DFT results

monoclinic Hf2VTe6 (C2/m, #12) was studied in BEEF-vdW, where its total magnetic moment per atom equals 0.19 μB/atom.
Within r²SCAN, tetragonal Co4PtPd2Ni3 (P4mm, #99) (at p = 5 GPa) is found to have a total magnetic moment per atom of 1.08 μB/atom.
Within GGA-PBEsol, Ru6Cd5P (Immm) (at 5 GPa) is found to have a total magnetic moment per atom of 0.00 μB/atom.
trigonal W2VSe4Te2 (P3m1, #156) (biaxially strained by -2% in the (0001) plane) was studied in HSE06+D3(BJ), where its total magnetic moment per atom equals 0.11 μB/atom.
Within HSE, monoclinic Fe2Co2Ni5Au3 (Cm, #8) is found to have a total magnetic moment per atom of 1.28 μB/atom.
cubic IrRuO3 (Pm-3m, #221) was studied in r²SCAN+SOC (remark: doubtful), where its total magnetic moment per atom equals 0.48 μB/atom.
tetragonal Sc3MoCo4 (P4/mmm, #123) was studied in r²SCAN, where its total magnetic moment per atom equals 0.43 μB/atom.
Within mTASK, MgMnSe2 (P-4m2) is found to have a total magnetic moment per atom of 1.25 μB/atom.